## c-In2O3, O_{i}–Ti_{In} center, defect charge +2, S = 1/2, In position (6 × O, d_avg = 2.19 Å), ~C1 point symmetry
r2SCAN on HSE06 geometries results
total indium spin population: -0.01 electrons
total oxygen spin population: 1.03 electrons
total titanium spin population: -0.02 electrons

## the gas-phase ligand exchange IrCl(CO)3 + Si2H6 → IrH(CO)3 + SiH3SiH2Cl
r2SCAN-D4//ωB97X-D3(BJ) results
remark: not checked against measurements
H(TS) − ΣH(isolated starting reactants) at 298 K for step 1 of 2 on the singlet path: 23.4 kJ/mol